wurtzite ZnO (P63mc), Cu on Zn's site next to a vacancy of Zn, in its lowest form at each charge
functional: HSE06
remark: not checked against measurements
Ω_rel at q = 0: 2.4 Å^3
dE_f/dε for biaxial strain in the (001) plane, tension positive, q = 0: -18 meV/%
minimum ∂E_form/∂ε over orientations, uniaxial tension along [100] with lateral relaxation, charge state 0: -15 meV/%
maximum ∂E_form/∂ε over orientations, uniaxial tension along [100] with lateral relaxation, charge state 0: 15 meV/%

cobalt monosilicide (P213), Sb substituting for Si
functional: r²SCAN
relaxation volume in a 216-site supercell: 10.0 Å^3
d_min(defect–Co): 2.40 Å
Bader charge of the Sb defect atom: 0.36 e

β-Ga2O3 (C2/m), Ge on Ga's site next to interstitial H, in its lowest form at each charge
functional: DD-r²SCAN
remark: not checked against measurements
Ω_rel at q = 0: 3.5 Å^3
dE_f/dε for biaxial strain in the (001) plane, tension positive, q = 0: -13 meV/%
formation energy change per unit tensile strain under [100] uniaxial stress, defect charge 0: -42 meV/%

monoclinic hafnium oxide, complex of the N interstitial and the N interstitial, lowest-energy configuration for each charge state
functional: r²SCAN
remark: not checked against measurements
Ω_rel at q = 0: 12.6 Å^3
dE_f/dε for biaxial strain in the (001) plane, tension positive, q = 0: -88 meV/%
formation energy change per unit tensile strain under [100] uniaxial stress, defect charge 0: -46 meV/%